The (110) surface of Ga1 Mg1 Ni2 in P4/mmm, #123 (4.1 Å film) was studied in DFT (PBEsol), where its surface formation energy equals 1.37 J/m^2.

The (11$\bar{2}$0) surface of Br6 Ge1 Rb1 Sb1 in P312, #149 (7.2 Å film) was studied in DFT (r2SCAN) (remark: doubtful: it includes the strain energy of another functional's geometry), where its surface formation energy equals 0.07 J/m^2.